Calculated properties

Formula	Case	Method	Remark	Core-level F 1s binding energy (from the vacuum level of the adsorbate-free surface, calibrated to one measured line) [eV]
amine-functionalized monoclinic HfO$_{2}$(001) bearing 3.8 bridging NH$_{2}$ and 3.8 bridging OH groups per square nanometer	F atom (bonded to Mo, and to Hf of the surface; one of 2 alike) of intact adsorbed MoF6, coverage 0.95 per nm²	r²SCAN ΔSCF on r²SCAN+rVV10 geometries	its lab check passed, but had no case like this; the surface is metastable, as it has a lower form; at best metastable, as a reacted form is lower	689.30